DFT results

cubic AlAsO4 in No. 216 was studied in GW (G0W0 from HSE06), where its calculated minimum direct band gap equals 8.688 eV.
tetragonal MgInAlSe4 in No. 82 (+1% isotropic strain within the (110) plane) was studied in DD-RSH-CAM, where its calculated minimum direct band gap equals 3.319 eV.
Within GGA-PBEsol, α-WSnO4 (remark: doubtful: two programs disagree under PBEsol) is found to have a calculated minimum direct band gap of 1.228 eV. Experiment gives WSnO4 (β, P213) a band gap of 2.7 eV (approximate).
rhombohedral Ca3SiO5 in No. 160 was studied in MS2, where its calculated minimum direct band gap equals 3.487 eV.
cubic Cs2S in No. 225 was studied in GGA-PBEsol, where its calculated minimum direct band gap equals 2.646 eV.
Ga3Al2PAs4 in R3m was studied in PBEsol0, where its calculated minimum direct band gap equals 2.652 eV.
rhombohedral In4GaP2Sb3 in No. 160 (+2.4% isotropic strain within the (0001) plane) was studied in PBE0-1/3, where its calculated minimum direct band gap equals 1.010 eV, its energy relative to the unstrained structure equals 12.45 meV per atom and its direction-averaged in-plane stress σip (positive for tension) equals 2.713 GPa.
Within HSEsol, CdHgMg5S7 in R3m is found to have a calculated minimum direct band gap of 2.195 eV.
Within HSE, monoclinic La2Al2TeSe3 in No. 6 is found to have a calculated minimum direct band gap of 1.004 eV and a hole eff. mass (directional harmonic avg.) of 0.287 m0.
trigonal InAl5As3P3 in No. 156 was studied in r2SCAN+D3(BJ), where its calculated minimum direct band gap equals 1.745 eV.
Within M06, rhombohedral YNaSTe in No. 160 is found to have a calculated minimum direct band gap of 3.636 eV.
Within HSEsol, TiOs2Sn in Fm-3m is found to have a calculated minimum direct band gap of 1.347 eV, a GH of 154.1 GPa, an aggregate Young's modulus Y (VRH) of 390.9 GPa, an elastic tensor component C11 of 472.4 GPa, an elastic tensor component C12 of 185.8 GPa and an elastic tensor component C44 of 161.8 GPa.